Compound	System	Functional	Remark	Binding energy to a neighboring Nb vacancy (positive = attractive) [eV]
substitutional indium on an niobium site in a-NbN	site-averaged	DFT-r2SCAN	not checked against measurements; a learned potential made the glass; some hops differ from the host atom's; sites were chosen for an easy hop of the host's atom	0.41
substitutional silver on an niobium site in a-NbN	site-averaged	RPBE on r2SCAN geometries	not checked against measurements; a learned potential made the glass; only 2 sites gave a value; sites were chosen for an easy hop of the host's atom	0.23
Sn on Nb's site in amorphous Ni60Nb40	mean over sites	PBEsol on r2SCAN geometries	not checked against measurements; a learned potential made the glass; only 1 site gave a value; sites were chosen for an easy hop of the host's atom	-0.03